Relaxed structures from a DFT study of Zn on In's site beside a vacancy of Se in free-standing monolayer InSe

They can include metastable forms and reference structures, such as a clean host or a free molecule. Learned potentials proposed many of the starting structures, and made any amorphous part.

A slab (In71Se71Zn, net moment 1 μB), relaxed in HSE06:
143
Lattice="24.2335 0 0 -12.1167 20.9868 0 0 0 21" pbc="T T F"
Se 0 2.233 7.77
Se 4.044 2.312 7.871
Se 8.066 2.335 7.92
Se 12.117 2.337 7.933
Se 16.168 2.335 7.921
Se 20.189 2.312 7.871
Se 6.053 5.824 7.902
Se 10.094 5.82 7.928
Se 14.139 5.82 7.928
Se 18.18 5.824 7.902
Se -2.008 5.868 7.856
Se 2.007 5.868 7.856
Se -4.036 9.333 7.904
Se 4.036 9.333 7.903
Se 8.074 9.316 7.917
Se 12.117 9.311 7.923
Se 16.16 9.315 7.918
Se 0 9.363 7.88
Se -6.057 12.821 7.91
Se -2.021 12.844 7.904
Se 2.021 12.844 7.904
Se 6.057 12.821 7.91
Se 10.094 12.806 7.909
Se 14.139 12.806 7.909
Se -8.076 16.309 7.895
Se -4.039 16.329 7.906
Se 0 16.337 7.91
Se 4.039 16.329 7.906
Se 8.076 16.309 7.895
Se 12.117 16.296 7.893
Se -10.125 19.801 7.857
Se -6.057 19.814 7.881
Se -2.022 19.83 7.913
Se 2.022 19.83 7.913
Se 6.057 19.814 7.881
Se 10.125 19.801 7.857
In -1.964 3.478 8.979
In 1.964 3.478 8.98
In -4.036 6.997 9.143
In 0 7.037 9.131
In 4.035 6.997 9.143
In 10.101 17.49 9.134
In 14.132 17.489 9.134
In -8.113 20.944 9.111
In 8.113 20.944 9.111
In 12.117 -0.002 9.174
In 6.035 3.493 9.16
In 10.087 3.489 9.184
In 14.147 3.489 9.184
In 18.199 3.493 9.16
In 8.07 6.986 9.171
In 12.117 6.983 9.18
In 16.164 6.986 9.171
In -6.057 10.493 9.165
In -2.019 10.513 9.151
In 2.019 10.513 9.151
In 6.057 10.493 9.165
In 10.095 10.482 9.171
In 14.138 10.481 9.171
In -4.044 14.001 9.162
In 0 14.007 9.16
In 4.044 14.001 9.161
In 8.081 13.988 9.16
In 12.117 13.977 9.156
In 16.152 13.988 9.16
In -6.069 17.49 9.15
In -2.024 17.498 9.163
In 2.024 17.498 9.163
In 6.068 17.49 9.151
In -4.056 20.98 9.16
In 4.056 20.98 9.16
In 12.117 20.97 9.241
In -1.751 3.528 11.814
In 1.75 3.528 11.814
Zn 12.117 20.529 11.813
In -4.02 6.986 11.942
In 4.019 6.986 11.942
In 0 7.058 11.93
In 10.108 17.484 11.94
In 14.125 17.484 11.94
In -8.18 20.974 11.903
In 8.18 20.973 11.903
In 8.035 0.001 11.958
In 12.117 0.001 11.972
In 16.199 0 11.959
In 5.947 3.489 11.957
In 10.064 3.486 11.984
In 14.169 3.486 11.984
In 18.286 3.489 11.958
In 8.058 6.977 11.971
In 12.117 6.978 11.98
In 16.175 6.977 11.972
In -6.052 10.489 11.964
In -2.021 10.519 11.95
In 2.021 10.519 11.95
In 6.052 10.489 11.964
In 10.093 10.477 11.97
In 14.141 10.477 11.97
In -4.049 14.011 11.961
In 0 14.013 11.96
In 4.048 14.011 11.96
In 8.083 13.989 11.959
In 12.117 13.971 11.954
In 16.151 13.989 11.959
In -6.083 17.511 11.952
In -2.029 17.505 11.962
In 2.028 17.505 11.963
In 6.083 17.511 11.952
Se 3.801 2.359 13.089
Se 20.433 2.358 13.089
Se -10.195 19.839 13.149
Se 10.195 19.839 13.149
Se 7.997 2.337 13.205
Se 12.117 2.336 13.221
Se 16.236 2.336 13.205
Se -1.971 5.805 13.159
Se 1.971 5.805 13.159
Se 6.018 5.817 13.214
Se 10.082 5.821 13.229
Se 14.151 5.821 13.23
Se 18.216 5.817 13.214
Se -4.02 9.317 13.202
Se 4.02 9.317 13.202
Se 8.065 9.312 13.219
Se 12.117 9.314 13.224
Se 16.168 9.312 13.219
Se 0 9.362 13.21
Se -6.058 12.824 13.213
Se -2.024 12.846 13.21
Se 2.023 12.846 13.21
Se 6.058 12.824 13.213
Se 10.095 12.811 13.215
Se 14.139 12.811 13.215
Se -8.09 16.326 13.205
Se -4.057 16.346 13.208
Se 0 16.344 13.213
Se 4.057 16.346 13.208
Se 8.09 16.326 13.205
Se 12.117 16.301 13.197
Se -2.042 19.839 13.213
Se 2.042 19.839 13.213
Se -6.13 19.853 13.188
Se 6.13 19.853 13.188

A slab (In71Se71Zn, charge -1), relaxed in HSE06:
143
Lattice="24.2335 0 0 -12.1167 20.9868 0 0 0 21" pbc="T T F"
Se 0 2.282 7.779
Se -2.001 5.84 7.833
Se 2.001 5.84 7.833
Se -10.126 19.811 7.84
Se 10.127 19.812 7.842
Se 4.003 2.333 7.854
Se 8.053 2.341 7.926
Se 12.117 2.341 7.935
Se 16.181 2.341 7.926
Se 20.231 2.333 7.855
Se 6.044 5.816 7.898
Se 10.091 5.817 7.926
Se 14.142 5.817 7.926
Se 18.19 5.816 7.898
Se -4.035 9.331 7.886
Se 4.034 9.331 7.886
Se 8.071 9.308 7.907
Se 12.117 9.304 7.915
Se 16.162 9.308 7.907
Se 0 9.36 7.861
Se -6.057 12.821 7.894
Se -2.021 12.848 7.886
Se 2.021 12.848 7.886
Se 6.057 12.821 7.894
Se 10.094 12.8 7.895
Se 14.14 12.8 7.895
Se -8.078 16.311 7.878
Se -4.042 16.336 7.892
Se 0 16.345 7.896
Se 4.041 16.336 7.892
Se 8.078 16.311 7.878
Se 12.117 16.297 7.875
Se -6.065 19.823 7.875
Se -2.023 19.838 7.905
Se 2.023 19.838 7.905
Se 6.065 19.824 7.875
In -1.952 3.488 9.141
In 1.953 3.488 9.14
In -3.996 6.977 9.12
In 0 7.006 9.104
In 3.996 6.977 9.12
In -6.048 10.486 9.148
In -2.014 10.506 9.129
In 2.014 10.506 9.129
In 6.048 10.486 9.148
In -4.043 14.003 9.142
In 0 14.008 9.141
In 4.043 14.003 9.142
In 8.08 13.991 9.141
In 12.117 13.98 9.137
In 16.153 13.991 9.141
In -10.105 17.511 9.112
In -6.075 17.501 9.134
In -2.026 17.504 9.15
In 2.026 17.504 9.149
In 6.075 17.501 9.134
In 10.105 17.511 9.113
In -8.127 20.983 9.094
In 8.127 20.984 9.095
In 12.117 0.001 9.168
In 0.001 0.05 9.208
In 5.984 3.476 9.153
In 10.077 3.486 9.183
In 14.157 3.486 9.183
In 18.249 3.476 9.153
In 8.052 6.973 9.163
In 12.117 6.975 9.175
In 16.181 6.973 9.163
In 10.091 10.475 9.157
In 14.142 10.475 9.157
In -4.065 20.985 9.154
In 4.065 20.985 9.153
Zn 12.115 20.554 11.771
In 3.914 0.012 11.892
In 20.32 0.012 11.893
In 1.503 3.421 11.949
In -3.974 6.958 11.918
In 0 7.038 11.91
In 3.974 6.958 11.918
In -6.041 10.481 11.946
In -2.018 10.514 11.928
In 2.017 10.514 11.928
In 6.041 10.481 11.946
In -4.048 14.013 11.941
In 0 14.014 11.94
In 4.048 14.013 11.941
In 8.081 13.99 11.94
In 12.117 13.969 11.933
In 16.152 13.991 11.94
In -6.09 17.519 11.935
In -2.032 17.511 11.949
In 2.031 17.511 11.949
In 6.09 17.519 11.934
In 10.113 17.493 11.917
In 14.12 17.494 11.916
In 8.021 0.006 11.951
In 12.117 0.004 11.966
In 16.212 0.006 11.951
In -1.503 3.422 11.95
In 5.863 3.471 11.954
In 10.047 3.48 11.983
In 14.187 3.481 11.983
In 18.37 3.471 11.954
In 8.036 6.961 11.962
In 12.117 6.967 11.974
In 16.197 6.961 11.962
In 10.087 10.468 11.956
In 14.146 10.468 11.956
Se 3.743 2.347 13.113
Se 20.49 2.347 13.113
Se -10.208 19.835 13.129
Se 10.207 19.834 13.131
Se 7.967 2.342 13.186
Se 12.117 2.338 13.212
Se 16.266 2.342 13.186
Se -1.961 5.805 13.154
Se 1.96 5.804 13.154
Se 5.994 5.811 13.195
Se 10.075 5.82 13.221
Se 14.158 5.82 13.221
Se 18.239 5.811 13.195
Se -4.015 9.312 13.175
Se 4.015 9.312 13.175
Se 8.058 9.307 13.202
Se 12.117 9.311 13.21
Se 16.175 9.307 13.202
Se 0 9.366 13.184
Se -6.057 12.824 13.191
Se -2.024 12.849 13.188
Se 2.024 12.849 13.188
Se 6.057 12.824 13.191
Se 10.094 12.807 13.194
Se 14.139 12.807 13.194
Se -8.095 16.325 13.184
Se -4.061 16.349 13.189
Se 0 16.348 13.194
Se 4.061 16.349 13.189
Se 8.095 16.325 13.184
Se 12.117 16.295 13.174
Se -2.047 19.842 13.202
Se 2.046 19.842 13.202
Se -6.143 19.854 13.172
Se 6.143 19.854 13.171

A slab (In71Se71Zn, charge +2, net moment 1 μB), relaxed in rev-vdW-DF2:
143
Lattice="24.2958 0 0 -12.1479 21.0408 0 0 0 21" pbc="T T F"
Se 0 2.246 7.767
Se 4.11 2.319 7.762
Se 8.108 2.342 7.832
Se 12.148 2.347 7.846
Se 16.188 2.342 7.832
Se 20.186 2.319 7.761
Se 10.126 5.847 7.838
Se 14.17 5.847 7.838
Se -2.035 5.907 7.757
Se 2.035 5.907 7.758
Se 6.087 5.853 7.823
Se 18.209 5.853 7.823
Se 12.148 9.346 7.848
Se -4.057 9.362 7.828
Se 0 9.379 7.809
Se 4.057 9.361 7.827
Se 8.096 9.351 7.837
Se 16.199 9.351 7.837
Se -6.071 12.855 7.835
Se -2.031 12.861 7.836
Se 2.031 12.861 7.835
Se 6.071 12.855 7.834
Se -8.085 16.36 7.84
Se -4.053 16.358 7.834
Se 4.053 16.358 7.833
Se 8.085 16.36 7.84
Se -6.063 19.862 7.804
Se 6.063 19.862 7.803
Se 10.112 12.849 7.869
Se 14.184 12.849 7.869
Se 0 16.363 7.876
Se 12.148 16.363 7.909
Se -10.156 19.889 7.856
Se -2.028 19.876 7.862
Se 2.028 19.876 7.861
Se 10.157 19.889 7.857
In 2.031 3.511 8.848
In 22.265 3.511 8.848
In 8.081 0.006 9.121
In 12.148 0.013 9.13
In 16.214 0.006 9.121
In 6.096 3.521 9.105
In 10.126 3.518 9.133
In 14.17 3.518 9.133
In 18.2 3.521 9.104
In 0 7.046 9.067
In 4.075 7.031 9.102
In 8.111 7.02 9.13
In 12.148 7.009 9.138
In 16.185 7.02 9.13
In 20.221 7.031 9.102
In -2.031 10.526 9.117
In 2.031 10.526 9.117
In 6.081 10.525 9.131
In 10.12 10.499 9.138
In 14.176 10.499 9.138
In 18.214 10.525 9.132
In -8.079 14.026 9.136
In -4.054 14.025 9.132
In 0 14.007 9.127
In 4.054 14.025 9.132
In 8.079 14.026 9.135
In 12.148 13.999 9.133
In -10.09 17.548 9.12
In -6.064 17.539 9.126
In -2.042 17.53 9.127
In 2.042 17.53 9.127
In 6.063 17.54 9.125
In 10.09 17.548 9.12
In -8.088 21.021 9.078
In 8.088 21.022 9.078
In 12.149 21.033 9.286
In 2.381 3.705 11.651
In 21.915 3.705 11.651
Zn 12.148 20.564 11.848
In 8.069 0.001 11.928
In 12.148 0.012 11.941
In 16.227 0.002 11.928
In 6.112 3.526 11.921
In 10.125 3.518 11.942
In 14.171 3.518 11.941
In 18.184 3.525 11.921
In 0 7.03 11.872
In 4.086 7.042 11.919
In 8.112 7.02 11.939
In 12.148 7.008 11.947
In 16.184 7.02 11.939
In 20.209 7.042 11.919
In -2.024 10.52 11.924
In 2.024 10.52 11.924
In 6.081 10.523 11.941
In 10.119 10.499 11.948
In 14.176 10.499 11.948
In 18.215 10.523 11.941
In -8.08 14.028 11.946
In -4.053 14.025 11.94
In 0 14.005 11.937
In 4.053 14.025 11.94
In 8.079 14.027 11.945
In 12.148 13.998 11.947
In -10.093 17.546 11.942
In -6.069 17.548 11.933
In -2.043 17.531 11.941
In 2.043 17.531 11.94
In 6.068 17.548 11.933
In 10.093 17.546 11.942
In -8.119 21.031 11.88
In 8.119 21.032 11.88
Se -10.188 19.934 13.147
Se 10.188 19.934 13.146
Se 4.009 2.349 13.183
Se 8.087 2.338 13.227
Se 12.148 2.345 13.23
Se 16.208 2.338 13.227
Se 20.287 2.349 13.183
Se -2.005 5.807 13.174
Se 2.005 5.807 13.174
Se 6.072 5.846 13.225
Se 10.12 5.845 13.241
Se 14.175 5.845 13.242
Se 18.223 5.846 13.225
Se -4.041 9.344 13.227
Se 0 9.325 13.206
Se 4.041 9.344 13.227
Se 8.091 9.346 13.242
Se 12.148 9.345 13.239
Se 16.205 9.346 13.242
Se -2.028 12.847 13.226
Se 2.028 12.847 13.226
Se -6.067 12.853 13.243
Se 6.067 12.853 13.243
Se 10.111 12.851 13.215
Se 14.185 12.851 13.216
Se -8.087 16.373 13.231
Se -4.06 16.365 13.233
Se 0 16.361 13.192
Se 4.06 16.365 13.233
Se 8.087 16.373 13.23
Se 12.148 16.369 13.165
Se -6.111 19.891 13.222
Se -2.04 19.88 13.202
Se 2.04 19.88 13.202
Se 6.111 19.891 13.221

A slab (In71Se71Zn, charge +1), relaxed in rev-vdW-DF2:
143
Lattice="24.2958 0 0 -12.1479 21.0408 0 0 0 21" pbc="T T F"
Se 0 2.235 7.779
Se 4.106 2.306 7.777
Se 8.11 2.331 7.838
Se 12.147 2.332 7.844
Se 16.185 2.331 7.837
Se 20.189 2.306 7.774
Se 6.088 5.846 7.832
Se 10.128 5.84 7.844
Se 14.168 5.841 7.844
Se 18.208 5.846 7.832
Se -2.035 5.898 7.763
Se 2.036 5.898 7.764
Se 12.148 9.349 7.847
Se -4.057 9.36 7.835
Se 0 9.374 7.816
Se 4.057 9.36 7.835
Se 8.103 9.352 7.842
Se 16.192 9.352 7.841
Se -6.077 12.859 7.844
Se -2.027 12.864 7.836
Se 2.026 12.863 7.836
Se 6.077 12.859 7.844
Se 10.123 12.855 7.843
Se 14.172 12.855 7.844
Se -8.099 16.359 7.832
Se -4.048 16.36 7.839
Se 0 16.363 7.839
Se 4.047 16.36 7.838
Se 8.099 16.359 7.834
Se 12.148 16.357 7.841
Se -10.161 19.871 7.827
Se -6.066 19.857 7.82
Se -2.023 19.867 7.84
Se 2.022 19.867 7.84
Se 6.066 19.857 7.821
Se 10.162 19.872 7.825
In 2.027 3.499 8.86
In 22.267 3.499 8.859
In 6.097 3.508 9.11
In 10.131 3.505 9.135
In 14.164 3.505 9.134
In 18.198 3.507 9.109
In 0 7.039 9.069
In 4.075 7.027 9.106
In 8.115 7.021 9.132
In 12.148 7.016 9.138
In 16.181 7.021 9.131
In 20.222 7.027 9.105
In -2.03 10.534 9.119
In 2.03 10.534 9.12
In 6.087 10.529 9.132
In 10.128 10.524 9.137
In 14.168 10.524 9.137
In 18.208 10.529 9.132
In -4.053 14.028 9.133
In 0 14.03 9.129
In 4.052 14.028 9.133
In 8.105 14.029 9.134
In 12.147 14.025 9.133
In 16.192 14.03 9.134
In -10.121 17.533 9.12
In -6.077 17.522 9.125
In -2.025 17.528 9.131
In 2.025 17.528 9.131
In 6.076 17.521 9.125
In 10.122 17.535 9.119
In -8.114 20.994 9.082
In -4.051 21.026 9.124
In 0 21.033 9.134
In 4.051 21.026 9.124
In 8.115 20.994 9.081
In 12.148 20.993 9.284
In 2.391 3.698 11.657
In 21.903 3.699 11.657
Zn 12.148 20.542 11.844
In 6.115 3.511 11.924
In 10.131 3.505 11.942
In 14.165 3.505 11.942
In 18.18 3.511 11.923
In 0.001 7.024 11.873
In 4.087 7.04 11.922
In 8.116 7.021 11.939
In 12.148 7.015 11.946
In 16.18 7.022 11.939
In 20.209 7.04 11.92
In -2.023 10.528 11.925
In 2.023 10.528 11.926
In 6.087 10.528 11.94
In 10.127 10.524 11.945
In 14.169 10.524 11.945
In 18.208 10.528 11.939
In -4.052 14.028 11.94
In 0 14.028 11.937
In 4.052 14.029 11.94
In 8.106 14.031 11.943
In 12.147 14.023 11.94
In 16.191 14.032 11.942
In -6.082 17.531 11.934
In -2.026 17.529 11.938
In 2.027 17.529 11.938
In 6.082 17.531 11.933
In 10.127 17.533 11.934
In 14.17 17.531 11.935
In -8.147 21.003 11.885
In -4.064 21.022 11.93
In 0 21.032 11.941
In 4.064 21.022 11.929
In 8.148 21.004 11.884
Se 4.012 2.334 13.185
Se 8.092 2.326 13.227
Se 12.148 2.33 13.236
Se 16.203 2.326 13.227
Se 20.283 2.334 13.184
Se -2.007 5.805 13.177
Se 2.007 5.805 13.178
Se 6.075 5.841 13.222
Se 10.123 5.839 13.236
Se 14.173 5.839 13.236
Se 18.221 5.84 13.22
Se -4.043 9.346 13.222
Se 0 9.322 13.203
Se 4.043 9.346 13.223
Se 8.099 9.349 13.236
Se 12.148 9.349 13.237
Se 16.197 9.349 13.236
Se -6.075 12.858 13.232
Se -2.024 12.85 13.227
Se 2.024 12.851 13.227
Se 6.075 12.858 13.232
Se 10.124 12.858 13.236
Se 14.172 12.858 13.235
Se -8.104 16.373 13.233
Se -4.055 16.367 13.228
Se 0 16.362 13.23
Se 4.056 16.367 13.229
Se 8.105 16.373 13.232
Se 12.148 16.363 13.225
Se -10.199 19.916 13.173
Se -6.113 19.883 13.208
Se -2.034 19.87 13.226
Se 2.035 19.87 13.226
Se 6.113 19.884 13.207
Se 10.2 19.918 13.173

A slab (In71Se71Zn, net moment 1 μB), relaxed in rev-vdW-DF2:
143
Lattice="24.2958 0 0 -12.1479 21.0408 0 0 0 21" pbc="T T F"
Se 0 2.235 7.733
Se 4.064 2.317 7.829
Se 20.232 2.317 7.828
Se -2.013 5.888 7.819
Se 2.013 5.888 7.82
Se 0 9.391 7.831
Se 12.148 16.338 7.846
Se -8.097 16.352 7.849
Se 8.097 16.352 7.849
Se -10.159 19.857 7.824
Se -6.069 19.862 7.831
Se 6.069 19.862 7.83
Se 10.159 19.857 7.823
Se 8.092 2.339 7.876
Se 12.148 2.342 7.892
Se 16.204 2.339 7.875
Se 6.073 5.84 7.854
Se 10.122 5.835 7.886
Se 14.174 5.835 7.886
Se 18.222 5.841 7.854
Se 8.096 9.34 7.875
Se 12.148 9.335 7.881
Se 16.2 9.341 7.875
Se -4.047 9.36 7.859
Se 4.047 9.36 7.859
Se 10.12 12.839 7.866
Se 14.176 12.839 7.866
Se -6.073 12.855 7.867
Se -2.026 12.877 7.861
Se 2.027 12.877 7.86
Se 6.074 12.855 7.867
Se -4.049 16.37 7.862
Se 0 16.379 7.865
Se 4.049 16.37 7.861
Se -2.026 19.88 7.87
Se 2.026 19.88 7.869
In -1.976 3.487 8.973
In 1.975 3.486 8.974
In 18.237 3.504 9.15
In -4.052 7.018 9.132
In 4.052 7.017 9.133
In 0 7.065 9.129
In -2.023 10.539 9.143
In 2.024 10.539 9.142
In 12.148 14.013 9.148
In -6.083 17.535 9.14
In 6.083 17.535 9.14
In 10.128 17.534 9.123
In 14.168 17.534 9.124
In -8.127 20.993 9.1
In 8.127 20.993 9.099
In 6.058 3.504 9.15
In 10.114 3.498 9.179
In 14.182 3.498 9.179
In 8.092 7.004 9.164
In 12.148 7.002 9.176
In 16.204 7.005 9.163
In -6.073 10.521 9.158
In 6.073 10.521 9.158
In 10.122 10.509 9.164
In 14.174 10.509 9.164
In -4.054 14.037 9.153
In 0 14.042 9.152
In 4.055 14.037 9.153
In 8.102 14.025 9.152
In 16.194 14.025 9.152
In -2.028 17.541 9.155
In 2.029 17.541 9.155
In -4.066 21.033 9.151
In 0 21.038 9.167
In 4.067 21.033 9.151
In 12.148 21.033 9.253
In -1.684 3.488 11.827
In 1.678 3.485 11.828
Zn 12.148 20.597 11.821
In -4.028 6.994 11.938
In 4.028 6.994 11.938
In 0 7.081 11.934
In -2.025 10.544 11.95
In 2.025 10.544 11.95
In 10.139 17.531 11.935
In 14.157 17.531 11.935
In -6.098 17.556 11.949
In 6.099 17.556 11.949
In -8.192 21.027 11.898
In 8.192 21.027 11.897
In 8.055 0 11.958
In 12.148 0.001 11.973
In 16.241 0 11.957
In 5.957 3.499 11.955
In 10.087 3.494 11.987
In 14.208 3.494 11.987
In 18.338 3.5 11.955
In 8.079 6.994 11.971
In 12.148 6.995 11.982
In 16.217 6.995 11.971
In -6.065 10.513 11.965
In 6.065 10.513 11.965
In 10.118 10.504 11.971
In 14.178 10.504 11.971
In -4.059 14.046 11.959
In 0 14.047 11.96
In 4.059 14.046 11.959
In 8.104 14.027 11.959
In 12.148 14.007 11.953
In 16.192 14.027 11.959
In -2.034 17.549 11.962
In 2.034 17.549 11.962
Se 3.797 2.364 13.106
Se 20.498 2.363 13.107
Se 8.012 2.341 13.24
Se 16.283 2.341 13.24
Se -1.972 5.801 13.173
Se 1.971 5.799 13.172
Se 6.033 5.831 13.25
Se 18.263 5.831 13.249
Se -4.027 9.334 13.235
Se 4.027 9.334 13.235
Se -6.073 12.857 13.248
Se -2.029 12.878 13.245
Se 2.03 12.878 13.245
Se 6.073 12.857 13.247
Se 12.148 16.344 13.232
Se -8.113 16.373 13.238
Se -4.069 16.388 13.243
Se 0 16.385 13.248
Se 4.069 16.388 13.242
Se 8.114 16.373 13.238
Se -10.229 19.904 13.168
Se -6.145 19.903 13.225
Se -2.048 19.89 13.248
Se 2.048 19.89 13.248
Se 6.146 19.903 13.224
Se 10.229 19.904 13.168
Se 12.148 2.341 13.258
Se 10.108 5.836 13.267
Se 14.188 5.836 13.267
Se 8.085 9.336 13.256
Se 12.148 9.338 13.261
Se 16.211 9.336 13.256
Se 0 9.389 13.251
Se 10.121 12.845 13.251
Se 14.175 12.846 13.251

A slab (In71Se71Zn, charge -1), relaxed in rev-vdW-DF2:
143
Lattice="24.2958 0 0 -12.1479 21.0408 0 0 0 21" pbc="T T F"
Se -0.001 2.292 7.743
Se 4.013 2.344 7.818
Se 20.284 2.345 7.818
Se -2.006 5.848 7.797
Se 2.006 5.848 7.798
Se -4.045 9.356 7.847
Se 0 9.384 7.818
Se 4.045 9.356 7.846
Se -2.027 12.88 7.849
Se 2.027 12.88 7.849
Se 12.148 16.345 7.842
Se -8.103 16.359 7.846
Se 8.102 16.358 7.843
Se -10.159 19.872 7.813
Se -6.08 19.874 7.831
Se 6.081 19.874 7.833
Se 10.16 19.871 7.814
Se 8.076 2.347 7.876
Se 12.148 2.349 7.891
Se 16.22 2.347 7.877
Se 6.062 5.835 7.853
Se 10.117 5.836 7.883
Se 14.179 5.836 7.882
Se 18.234 5.835 7.852
Se 8.093 9.337 7.867
Se 12.148 9.334 7.875
Se 16.203 9.337 7.868
Se 10.121 12.841 7.861
Se 14.175 12.841 7.86
Se -6.075 12.857 7.859
Se 6.075 12.857 7.86
Se -4.053 16.377 7.854
Se 0 16.385 7.858
Se 4.053 16.378 7.855
Se -2.029 19.888 7.864
Se 2.029 19.888 7.863
In 4.004 0 9.09
In 8.072 0 9.145
In 16.223 0 9.145
In 20.292 0.001 9.09
In -1.956 3.496 9.146
In 1.957 3.495 9.146
In 6.006 3.489 9.143
In 18.291 3.489 9.143
In -4.008 6.993 9.113
In 0 7.025 9.097
In 4.008 6.994 9.113
In -6.063 10.515 9.145
In -2.018 10.531 9.125
In 2.018 10.531 9.125
In 6.063 10.514 9.145
In -8.102 14.032 9.143
In -4.054 14.04 9.141
In 0 14.043 9.139
In 4.054 14.04 9.141
In 8.102 14.033 9.143
In 12.148 14.023 9.141
In -6.09 17.549 9.132
In -2.031 17.548 9.145
In 2.031 17.548 9.145
In 6.091 17.548 9.133
In -10.134 17.563 9.116
In 10.132 17.561 9.115
In 12.148 0.002 9.159
In 0.001 0.064 9.221
In 10.101 3.497 9.173
In 14.195 3.497 9.173
In 8.073 6.996 9.156
In 12.148 6.997 9.168
In 16.223 6.995 9.156
In 10.117 10.507 9.155
In 14.179 10.507 9.155
Zn 12.15 20.646 11.781
In 3.936 0.013 11.894
In 20.363 0.013 11.894
In -3.987 6.967 11.919
In 3.986 6.967 11.92
In 0 7.05 11.91
In -2.021 10.536 11.932
In 2.021 10.536 11.933
In -4.059 14.048 11.947
In 0 14.048 11.946
In 4.059 14.049 11.947
In 12.148 14.012 11.946
In 16.191 14.033 11.95
In -6.105 17.567 11.941
In 6.106 17.566 11.941
In 10.144 17.552 11.927
In 14.149 17.554 11.927
In 8.044 0.008 11.951
In 12.148 0.006 11.965
In 16.251 0.007 11.951
In -1.511 3.398 11.964
In 1.51 3.395 11.963
In 5.891 3.484 11.952
In 10.072 3.491 11.981
In 14.224 3.492 11.98
In 18.406 3.484 11.952
In 8.059 6.982 11.963
In 12.148 6.987 11.975
In 16.237 6.982 11.963
In -6.056 10.507 11.951
In 6.056 10.506 11.952
In 10.114 10.499 11.961
In 14.182 10.499 11.961
In 8.104 14.034 11.95
In -2.037 17.556 11.953
In 2.036 17.556 11.953
Se 7.991 2.349 13.227
Se 12.148 2.348 13.245
Se 16.305 2.35 13.225
Se 3.769 2.354 13.152
Se 20.527 2.354 13.152
Se -1.966 5.802 13.184
Se 1.965 5.801 13.182
Se 6.016 5.827 13.234
Se 18.28 5.827 13.235
Se -4.025 9.327 13.213
Se 4.024 9.327 13.213
Se 8.08 9.332 13.242
Se 12.148 9.336 13.249
Se 16.216 9.332 13.242
Se 0 9.382 13.225
Se 10.121 12.843 13.238
Se 14.175 12.842 13.239
Se -6.074 12.857 13.232
Se -2.03 12.878 13.228
Se 2.03 12.879 13.228
Se 6.074 12.857 13.232
Se 12.148 16.345 13.225
Se -8.12 16.378 13.226
Se -4.072 16.392 13.231
Se 0 16.39 13.234
Se 4.071 16.392 13.231
Se 8.119 16.377 13.229
Se -10.243 19.914 13.16
Se -6.154 19.908 13.215
Se -2.051 19.896 13.238
Se 2.051 19.896 13.239
Se 6.155 19.908 13.213
Se 10.246 19.913 13.159
Se 10.102 5.837 13.257
Se 14.194 5.837 13.257
